When a pair made of a substitutional O impurity at the N site and a vacancy on the B sublattice in hexagonal BN (at the measured lattice, charge 0, C2v symmetry, atom: the defect's O, with 2 B as neighbours) is calculated with r²SCAN, the highest single-atom vibrational wavenumber with all other atoms frozen is 931 cm⁻¹, the single-atom vibrational frequency along the axis of intermediate stiffness with all other atoms frozen is 670 cm⁻¹ and the Einstein wavenumber along the softest principal axis (all other atoms fixed) is 296 cm⁻¹.

We ran r²SCAN on Mg on Si's site next to vanadium (V, which isn't a vacancy) on Si's site in 4H-SiC [P63mc] (4H polytype, charge 0, Cs symmetry, atom: the defect's Mg, with 4 C as neighbours) (remark: a nearby empty level may soften the modes too much) and found that its highest single-atom vibrational wavenumber with all other atoms frozen is 391 cm⁻¹, its single-atom vibrational frequency along the axis of intermediate stiffness with all other atoms frozen is 349 cm⁻¹ and its Einstein wavenumber along the softest principal axis (all other atoms fixed) is 332 cm⁻¹.

When a pair made of a substitutional C impurity at the O site and a substitutional N impurity at the O site in ordered Hf0.5Zr0.5O2 [Pc] (polar orthorhombic phase, Hf and Zr in alternate (001) planes, charge +3, at a 4-fold site of O and a 3-fold site of O, C1 symmetry, atom: the defect's C, with 1 N, 1 O, 2 Hf and 1 Zr as neighbours) is calculated with r²SCAN (remark: the structure may be metastable in r2SCAN), the highest single-atom vibrational wavenumber with all other atoms frozen is 1092 cm⁻¹, the single-atom vibrational frequency along the axis of intermediate stiffness with all other atoms frozen is 896 cm⁻¹ and the Einstein wavenumber along the softest principal axis (all other atoms fixed) is 444 cm⁻¹.

When a pair made of a substitutional C impurity at the N site and a substitutional Ca impurity at the Al site in wurtzite AlN [P63mc] (charge +4, C1 symmetry, atom: the defect's C, with 1 N and 2 Al as neighbours) is calculated with r²SCAN, the highest single-atom vibrational wavenumber with all other atoms frozen is 1656 cm⁻¹, the single-atom vibrational frequency along the axis of intermediate stiffness with all other atoms frozen is 326 cm⁻¹ and the Einstein wavenumber along the softest principal axis (all other atoms fixed) is 312 cm⁻¹.

We ran r²SCAN on a pair made of a substitutional N impurity at the O site and a substitutional Sr impurity at the Zr site in baddeleyite (O2Zr) (charge -1, at a 3-fold site of O, C1 symmetry, atom: the defect's N, with 1 O, 3 Zr and 1 Sr as neighbours) and found that its highest single-atom vibrational wavenumber with all other atoms frozen is 738 cm⁻¹, its single-atom vibrational frequency along the axis of intermediate stiffness with all other atoms frozen is 562 cm⁻¹ and its Einstein wavenumber along the softest principal axis (all other atoms fixed) is 334 cm⁻¹.

When a pair made of a substitutional C impurity at the P site and a substitutional Si impurity at the In site in ZB InP (charge 0, C3v symmetry, atom: the defect's C, with 1 Si and 3 In as neighbours) is calculated with r²SCAN (remark: further local modes may be missing), the highest single-atom vibrational wavenumber with all other atoms frozen is 603 cm⁻¹, the single-atom vibrational frequency along the axis of intermediate stiffness with all other atoms frozen is 458 cm⁻¹ and the Einstein wavenumber along the softest principal axis (all other atoms fixed) is 457 cm⁻¹.

When a N interstitial defect in zinc-blende AsGa [F-43m] (charge +1, Cs symmetry, atom: the defect's N, with 1 Ga and 2 As as neighbours) is calculated with r²SCAN (remark: the structure may be metastable in r2SCAN), the highest single-atom vibrational wavenumber with all other atoms frozen is 656 cm⁻¹, the single-atom vibrational frequency along the axis of intermediate stiffness with all other atoms frozen is 607 cm⁻¹ and the Einstein wavenumber along the softest principal axis (all other atoms fixed) is 213 cm⁻¹.

When a pair made of a substitutional Al impurity at the Sc site and a substitutional F impurity at the O site in bixbyite O3Sc2 (charge -1, C1 symmetry, atom: the defect's F, with 1 Al, 3 Sc and 3 O as neighbours) is calculated with r²SCAN, the highest single-atom vibrational wavenumber with all other atoms frozen is 413 cm⁻¹, the single-atom vibrational frequency along the axis of intermediate stiffness with all other atoms frozen is 292 cm⁻¹ and the Einstein wavenumber along the softest principal axis (all other atoms fixed) is 263 cm⁻¹.